Computed values

[r2SCAN+rVV10] Se3SrTe [Pnma, orthorhombic]: first-neighbor distance r(Te–Se) = 2.51 Å, first-neighbor distance r(Sr–Se) = 3.17 Å
[r2SCAN] PtRh3Si4Y2 [P-4m2, tetragonal]: DOS at EF = 0.38 per eV per atom
[r2SCAN] HgMgS2 [Pmc21, orthorhombic]: a-axis hole effective mass = 0.56 m_e, effective hole mass along the crystallographic c axis = 2.4 m_e, b-axis hole effective mass = 2.9 m_e
[r2SCAN shifted to the HSE06 gap] F7GdZr [P21, monoclinic]: index of refraction at 589 nm along a principal axis tilted 6° from a = 1.48, refractive index nb at 589 nm = 1.48, 589 nm index of refraction with vibration direction nearly normal to (001) = 1.49
[r2SCAN+rVV10 shifted to the HSE06 gap] Cs3Hg2Br7 [Cmmm]: RI at 589 nm (along a) = 2.33, refractive index nb at 589 nm = 2.32, c-axis refractive index at 589 nm = 2.46
[r2SCAN] CuZn4Zr5 [P4/mmm, tetragonal]: mean imaginary part of the interband dielectric function from 800 to 2500 nm = 33
[HSE06] SrAu3Sc4O12 [Im-3]: computed spin-resolved band gap (one channel) = 3.66 eV
[r2SCAN+rVV10] BrI2Ir [C2/m, monoclinic]: mean atoms-in-molecules (AIM) basin volume for Ir = 17.7 Å^3, mean atoms-in-molecules (AIM) basin volume for I = 37.0 Å^3, mean atoms-in-molecules (AIM) basin volume for Br = 31.8 Å^3
[r2SCAN+U] MgV2(PO4)2(OH)2 [P-1]: electron effective mass along a direction 4° from [100] = 16 m_e
[HSE06] Cs3F9Na2Y [P-3m1, trigonal]: computed Eg = 0.00 eV
[r2SCAN] GaIn3 [P4/mmm, tetragonal]: In 5s PDOS at EF (states/eV/In atom) = 0.14, In 5p PDOS at EF (states/eV/In atom) = 0.29, Ga 4s PDOS at EF (states/eV/Ga atom) = 0.15, Ga 4p PDOS at EF (states/eV/Ga atom) = 0.30
[r2SCAN] Mg3Pt2Y [C2/m, monoclinic]: formation energy = -0.80 eV per atom
[r2SCAN] NiZn2Zr [Pmmn, orthorhombic]: Zr 4d PDOS per atom integrated over occupied states = 3.4, barycentre of the filled part of the Zr 4d band referenced to the Fermi energy = -2.01 eV, Ni 3d PDOS per atom integrated over occupied states = 8.9, barycentre of the filled part of the Ni 3d band referenced to the Fermi energy = -2.15 eV, Zn 3d PDOS per atom integrated over occupied states = 9.9, barycentre of the filled part of the Zn 3d band referenced to the Fermi energy = -7.42 eV
[r2SCAN] Ca2IrAuC [P4/mmm]: Ir 5d PDOS per atom integrated over occupied states = 7.9, barycentre of the filled part of the Ir 5d band referenced to the Fermi energy = -2.64 eV, Au 5d PDOS per atom integrated over occupied states = 9.9, barycentre of the filled part of the Au 5d band referenced to the Fermi energy = -4.21 eV, C 2p PDOS per atom integrated over occupied states = 3.6, barycentre of the filled part of the C 2p band referenced to the Fermi energy = -3.46 eV
[r2SCAN] Ba12MgAg5 [Immm]: electron population outside the atomic regions per formula unit = 0.44
[r2SCAN] CoMnTi4 [P4/mmm, tetragonal]: average Ti Bader charge = 0.62 e, average Mn Bader charge = -0.86 e, average Co Bader charge = -1.49 e
[r2SCAN with spin–orbit coupling] Cs2MgS2 [Ibam, orthorhombic]: energy separation of the spin-split valence bands = 0.00 meV, spin-splitting parameter α of the valence band = 0.00 eV Å, spin-orbit-induced spin splitting in the conduction band = 0.00 meV, linear spin-splitting coefficient of the conduction band = 0.00 eV Å
[r2SCAN] In5O12Y3 [Ia-3d, cubic]: principal EFG component Vzz at the Y site = -3.35 ×10²¹ V/m², quadrupole asymmetry parameter for yttrium = 0.77, principal EFG component Vzz at the O site = 4.48 ×10²¹ V/m², quadrupole asymmetry parameter for oxygen = 0.68, magnitude of e²qQ/h at the O site = 2.77 MHz, highest pure quadrupole resonance frequency of oxygen = 0.773 MHz
[r2SCAN] GaPt2Zr [P63/mmc, hexagonal]: mean imaginary part of the interband dielectric function from 800 to 2500 nm = 15
[r2SCAN] C2GaHf4S [P-6m2, hexagonal]: ρλ figure of merit along the worst transport axis = 57.5 ×10⁻¹⁶ Ω m²
[r2SCAN] BaO3RhSr [C2/m, monoclinic]: θCW = 360 K
[r2SCAN] CsLaO4Si [P21/m, monoclinic]: average volume per atom = 18.7 A^3/atom
[r2SCAN+rVV10] Cl6Li2TlTm [R-3, rhombohedral]: formation energy = -2.16 eV per atom
[r2SCAN] AgPd3Se6 [R3]: first-neighbor distance r(Pd–Se) = 2.51 Å, first-neighbor distance r(Ag–Se) = 2.63 Å